Calculated properties

## indium phosphide (space group No. 216), under [111] uniaxial tensile stress
r2SCAN results
σ_true at 1% tensile strain: 1.13 GPa
σ_true at 2.5% tensile strain: 2.79 GPa
σ_true at 5% tensile strain: 5.43 GPa
σ_true at 7.5% tensile strain: 7.89 GPa
σ_true at 10% tensile strain: 9.97 GPa
σ_true at 12.5% tensile strain: 11.6 GPa